First-principles data

r²SCAN with HSE06 band edges predicts that the hydrogen interstitial (Hᵢ) in molybdenum trioxide (MoO₃) (Pna2₁) (Δμ at the growth limit of lowest defect ΔHf) has a formation energy with Fermi level at valence band top (charge +1) of -2.16 eV and a formation energy with Fermi level at valence band top (charge 0) of 0.90 eV. DFT-HSE06 predicts that the (101̄0) surface plane of KNaThF₆ (potassium sodium thorium fluoride) (P3̄) (F-terminated, with a half-occupied layer of Na and F beneath, from the bulk band edges) has an ionization energy of 9.27 eV. DFT-HSE06 gives Cu₂Al₂TeS₃(201̄) (C2) (S-terminated, with Al beneath, from the bulk band edges) an ionization energy of 6.17 eV. DFT-HSE06 predicts that Sr₂PtSbO₆(201̄) (C2/m) (terminated by a half-occupied layer of O, with a half-occupied layer of Sb, a half-occupied layer of O and Sr beneath, from the bulk band edges) has an ionization energy of 6.68 eV. r²SCAN with HSE06 band edges gives a missing sulfur atom (v_S) in germanium disulfide (GeS₂) (I4̄2d) a transition level above valence band (+2/0) of 0.85 eV, a transition level below conduction band (+2/0) of 2.85 eV, a transition level above valence band (0/-1) of 2.28 eV, a transition level below conduction band (0/-1) of 1.42 eV, a transition level above valence band (-1/-2) of 2.60 eV and a transition level below conduction band (-1/-2) of 1.10 eV. DFT-HSE06 gives the (110) surface plane of Ba₂PdO₃ (barium palladium oxide) (Immm) (terminated by a half-occupied layer of O, with Ba₂PdO₂ beneath, from the bulk band edges) an electron affinity of 2.70 eV. DD-RSH-CAM predicts that zirconium at the bismuth position (Zr_Bi) in bismuth telluride (Bi₂Te₃) (C2/m) (lattice site 4i, frac. coords [0.23, 0, 0.69]) has a transition level above valence band (+1/0) of 0.41 eV and a transition level below conduction band (+1/0) of 0.00 eV. DFT-HSE06 gives a niobium–phosphorus defect pair (Nb_W–P_Se) in 2H-tungsten diselenide a binding energy (positive if they attract) (Nb_W(-1) + P_Se(0) + h⁺ → Nb_W–P_Se(0)) of 0.02 eV, a binding energy (positive if they attract) (Nb_W(-1) + P_Se(0) → Nb_W–P_Se(-1)) of -0.16 eV and a binding energy (positive if they attract) (Nb_W(-1) + P_Se(-1) → Nb_W–P_Se(-2)) of -0.65 eV. DFT-r2SCAN gives K₂MoO₃S(100) (C2/m) (K-terminated, with O beneath, from the bulk band edges) an electron affinity of 0.91 eV. r²SCAN with HSE06 band edges gives a missing barium atom (v_Ba) in barium yttrium tantalate (Ba₂YTaO₆) (Fm3̄m) (remark: further charges may be stable; The perfect crystal gains by a distortion that a defect or a carrier set off in another calculation, so it is probably unstable at 0 K, and these numbers are for the undistorted form) a unpaired electrons (charge +2) of 0.00, a unpaired electrons (charge -1) of 1 and a unpaired electrons (charge -2) of 0.00. r²SCAN with HSE06 band edges predicts that interstitial magnesium (Mgᵢ) in Rb₄Mg₃H₁₀ (rubidium magnesium hydride) (Cmce) (remark: further charges may be stable) has a zero phonon line (hole capture at charge +1) of 3.00 eV, a relaxation energy (hole capture at charge +1) of 2.04 eV, a mean phonon energy (hole capture at charge +1) of 74 meV and a classical barrier to nonradiative capture (hole capture at charge +1) of 0.11 eV. r²SCAN with HSE06 band edges gives interstitial barium (Baᵢ) in BaGaSnH (barium gallium tin hydride) (P3m1) (atomic chemical potentials pinned by the products of host decomposition) (remark: further charges may be stable) a formation energy with Fermi level at valence band top (charge +2) of 4.27 eV and a formation energy with Fermi level at valence band top (charge +1) of 5.07 eV. DFT-r2SCAN gives a random alloy of YScSi₂O₇ (C2/m) an energy of formation of -3.46 eV/atom. DFT-r2SCAN predicts that the (101̄0) surface plane of Ba₃Y₂WO₉ (barium yttrium tungsten oxide) (P3̄m1) (terminated by a half-occupied layer of O, with BaY beneath, from the bulk band edges) has an electron affinity of 2.98 eV. DFT-HSE06 gives Hf on La's site next to interstitial H in hexagonal La2O3 (P-3m1) (remark: a level of Hf_La(0) may be missing) a binding energy (positive if they attract) (between neutral defects) of 3.55 eV. DFT-HSE06 predicts that the (100) surface of cubic K3Sb (Fm-3m) (ending in half a plane of K over KSb, from the bulk band edges) has an ionization energy of 2.08 eV. As measured, K3Sb (phase not stated) has an ionisation energy of 2.6 eV (film, effective photoemission threshold of photocathode). DFT-HSE06 predicts that interstitial silicon (Siᵢ) in beta-silicon nitride (P6₃/m) has a transition level above valence band (0/-1) of 3.90 eV, a transition level below conduction band (0/-1) of 1.87 eV, a transition level above valence band (-1/-2) of 4.64 eV, a transition level below conduction band (-1/-2) of 1.13 eV, a transition level above valence band (-2/-3) of 5.37 eV and a transition level below conduction band (-2/-3) of 0.39 eV. r²SCAN with HSE06 band edges gives aluminum at the magnesium position (Al_Mg) in SrMgSbF (P4/nmm) a transition level above valence band (+1/0) of 1.67 eV and a transition level below conduction band (+1/0) of 0.02 eV. r²SCAN with HSE06 band edges gives nitrogen at the oxygen position (N_O) in Lu(SeO₃)F (P2₁/m) (Wyckoff 2e, x = 0.08, y = 0.25, z = 0.47) a unpaired electrons (charge +1) of 0.00, a unpaired electrons (charge 0) of 1 and a unpaired electrons (charge -1) of 0.00. r²SCAN+rVV10 gives MoNBr3 (P-1) an exfoliation energy of 12.8 meV/Å², an exfoliation energy of 48 meV/atom, a layer ionisation energy of 7.24 eV and a layer electron affinity of 5.84 eV. r²SCAN+rVV10 with HSE06 band edges predicts that Sn on As's site in Ba3As14 (P21/c) (site 4e at 0.34 0.72 0.72, in the growth that favours it most) (remark: further charges may be stable) has a formation energy with Fermi level in mid gap of 0.45 eV. DFT-r2SCAN gives Ba₃Zn₆Si₄TeO₂₀(010) (C2/m) (terminated by a half-occupied layer of O, with Si₂O₄ beneath, from the bulk band edges) an electron affinity of 3.56 eV. DFT-r2SCAN predicts that intermetallic SrBe₁₃(100) (Fm3̄c) (Sr-terminated, with 2 Be beneath and, on the other side, terminated by 2 Be, with 2 Be and 5 Be beneath) has a mean surface energy of 1.79 J/m² and a mean tensile surface stress averaged over directions of 1.7 N/m. r²SCAN+rVV10 gives Sb (Im-3m) a calculated band gap with spin-orbit coupling of 0.00 eV. When Sb (amorphous) is measured, the band gap is 0.1 eV. DFT-r2SCAN gives a random alloy of (Co₀.₂₅Rh₀.₇₅)₂Si (Pnma) a mean sizes of spin moments in atomic spheres (Rh) of 0.09 μB and a mean sizes of spin moments in atomic spheres (Co) of 1.44 μB. r²SCAN with HSE06 band edges gives antimony at the lead position (Sb_Pb) in dicalcium plumbide (Ca₂Pb) (Pnma) (remark: further charges may be stable) a transition level above valence band (+1/0) of 0.35 eV and a transition level below conduction band (+1/0) of 0.01 eV. DFT-r2SCAN predicts that intermetallic CaCu₅(0001) (P6/mmm) (CaCu₂-terminated, with 3 Cu beneath) has a work function of 3.58 eV. r²SCAN+U predicts that the (100) surface plane of NiHfF₆ (nickel hafnium fluoride) (Fm3̄m) (terminated by a half-occupied layer of F, with NiHfF₄ beneath, from the bulk band edges) has an electron affinity of 3.79 eV. DFT-r2SCAN predicts that a self-trapped hole in SrBi2O6 (P-31m) has a trapping energy of 0.58 eV, a level above valence band of 1.54 eV, a distortion energy of 0.96 eV and a hopping barrier of 0.15 eV. DFT-HSE06 gives a niobium–vacancy defect pair (Nb_Hf–v_O) in monoclinic hafnium oxide a binding energy (positive if they attract) (Fermi level at the host's own trapped hole's level) of -0.35 eV, a binding energy (positive if they attract) (Fermi level at mid-gap) of -0.35 eV, a binding energy (positive if they attract) (Fermi level at the conduction band's bottom) of 0.60 eV and a binding energy (positive if they attract) (between neutral defects) of 0.62 eV. r²SCAN with HSE06 band edges gives nitrogen at the sulfur position (N_S) in MgZn₂S₃ (magnesium zinc sulfide) (Imm2) (on the 2b lattice site at 0, 0.5, 0.23) a zero phonon line (electron capture at charge 0) of 2.78 eV, a relaxation energy (electron capture at charge 0) of 0.52 eV, a mean phonon energy (electron capture at charge 0) of 41 meV, a lower bound on the Huang Rhys factor (electron capture at charge 0) of 12.7, a classical barrier to nonradiative capture (electron capture at charge 0) of 2.42 eV and an emission peak if radiative (electron capture at charge 0) of 2.26 eV. DFT-HSE06 gives a missing silicon atom (v_Si) in tribarium silicate (Ba₃SiO₅) (I4/mcm) a transition level above valence band (+2/+1) of 0.55 eV, a transition level below conduction band (+2/+1) of 4.47 eV, a transition level above valence band (+1/0) of 1.16 eV, a transition level below conduction band (+1/0) of 3.85 eV, a transition level above valence band (0/-2) of 1.58 eV and a transition level below conduction band (0/-2) of 3.43 eV.